Computed values

Q: What does HSE06+D3 give for C4H5N3O2 [P1, No. 1] (at 8 GPa)?
A: The calculated smallest direct gap is 2.890 eV and the hole mass (harmonic mean over directions) is 1.326 m_e.

Q: What does DD-r2SCANH give for wurtzite CdSe [P6_3mc, No. 186]?
A: The calculated smallest direct gap is 1.921 eV.
In the lab, it shows a band gap of 1.8 eV (0 K).

Task: estimate the M08-HX result for NaBaLaBr6 [P3].
Answer: calculated smallest direct gap 7.215 eV

Task: estimate the vdW-DF-C09 result for AlFe3InSi3 [P-1, No. 2] (+1% biaxial strain in the (001) plane) (remark: doubtful: the gap is so narrow that the bands may be crossed or inverted).
Answer: calculated smallest direct gap 0.149 eV

Q: What does HSE06+D3 give for Cl4GaHg [P-1, No. 2] (-2.4% uniaxial strain along [100])?
A: The calculated smallest direct gap is 4.126 eV, the energy relative to the unstrained cell is 1.302 meV/atom and the uniaxial stress, positive in tension is -0.333 GPa.

Q: What does SCAN0 give for GeLi2Te3 [Imm2, No. 44] (remark: doubtful)?
A: The calculated smallest direct gap is 1.501 eV.

Q: What does DSH give for C2ZnN2Se2 [C2/m] (at 0.5 GPa)?
A: The calculated smallest direct gap is 4.095 eV.

Task: estimate the r2SCAN0 result for C14H10N4O4 [P-1, No. 2] (-0.8% uniaxial strain along [100]).
Answer: calculated smallest direct gap 5.214 eV

Q: What does HSE06 give for AgCs2F6Rh [Fm-3m, No. 225]?
A: The calculated smallest direct gap is 3.776 eV and the median energy of the optical transitions is 13.81 eV.

Q: What does HSE06+D3 give for ordered GaTe0.5S0.5 [P-3m1, No. 164]?
A: The calculated smallest direct gap is 0.727 eV.

Task: estimate the DD-r2SCANH result for C6H10Cl4N4Sn [P-1, No. 2] (at 2 GPa).
Answer: calculated smallest direct gap 3.521 eV

Q: What does r²SCAN give for CdPb4S3Se2 [I4/mmm, No. 139] (on the lattice of MgPb4S3Se2)?
A: The calculated smallest direct gap is 1.119 eV.

Task: estimate the B3LYP result for ordered LaTa0.5Nb0.5N2O [Pm, No. 6] (on the lattice of Y2TaNbN4O2).
Answer: calculated smallest direct gap 3.640 eV

Task: estimate the HSE06 result for ordered AlP0.125As0.625Sb0.25 [R3m, No. 160] (+1% biaxial strain in the (11-20) plane, other dimensions held).
Answer: calculated smallest direct gap 1.379 eV, energy relative to the unstrained cell 2.356 meV/atom and mean in-plane stress, positive in tension 1.676 GPa

Task: estimate the HSE06+D3 result for BaAs2Cl8 [C2/m].
Answer: calculated smallest direct gap 3.998 eV

Q: What does HSE06+D3(BJ) give for C2H6Cl2SO [P21] (at 2 GPa)?
A: The calculated smallest direct gap is 3.724 eV.